1. Sr3Pt2Sb2IF in R3m: r2SCAN+rVV10 magnetic moment per atom 0.0 Bohr magnetons per atom
2. double perovskite MoCaBa2O6: DFT (r2SCAN) magnetic moment per atom 0.0 Bohr magnetons per atom
3. tetragonal Cu2Li2Rb2SeS2 in I-4m2: rev-vdW-DF2 magnetic moment per atom 0.0 Bohr magnetons per atom
4. tetragonal Ta8Ba7O24 in I4/mmm: DFT (r2SCAN) magnetic moment per atom 0.0 Bohr magnetons per atom
5. CsCu2VS4 in P2221: r2SCAN+rVV10 magnetic moment per atom 0.0 Bohr magnetons per atom
6. Cu5Ge2 in R-3m: DFT (r2SCAN) magnetic moment per atom 0.0 Bohr magnetons per atom
7. triclinic CuGe6Te7 in P-1: r2SCAN+rVV10 magnetic moment per atom 0.0 Bohr magnetons per atom
8. perovskite TiGdO3: hybrid DFT (HSE06) magnetic moment per atom 1.2 Bohr magnetons per atom [lab value: saturation moment per atom 1.16 μB (at high field, magnetization)]